Simulation summary

HSE06 run on Ir4CuAlGa2 in Amm2 finished: volume = 13 Å³/atom